An S atom (in C2H5S; bonded to C, and to Zn of the surface; accepting an H bond from O) of reacted EtSH (split into C2H5S (on Zn) and H (on O)) on adsorbate-free wurtzite-type ZnO(10-10) (at a coverage of 0.75/nm²) was studied in r2SCAN+rVV10 (remark: other products may be lower), where its S-C bond distance equals 1.83 Å, its r(S_ads–Zn_surf) equals 2.26 Å, its H···A hydrogen-bond length (accepted from O) equals 2.05 Å and its vertical offset Δz from the highest non-H atom of the pre-adsorption surface equals 2.0 Å.